[r2SCAN+rVV10] Al2O3 (amorphous, bare surface), C atom (bonded to H, 2 C and Ru; one of 10 alike) of intact adsorbed RuCp2, 0.90 nm⁻² coverage (remark: one small patch, and a learned potential made the glass; a bond of the surface opens): C-H bond distance = 1.08 Å, C-C bond length (min) = 1.42 Å, longest C–C bond = 1.43 Å, C-Ru bond distance = 2.21 Å, Δz above the uppermost heavy atom of the adsorbate-free surface = 1.7 Å